{"formula": "Cr(CO)6 adsorbed on α-cristobalite SiO2(101) with 4.9 single silanols per nm²", "case": "coverage 0.61 per nm², intact", "xc": "r2SCAN+rVV10", "remark": "this method missed its lab check", "adsorption energy (negative if bound) [eV]": -0.55}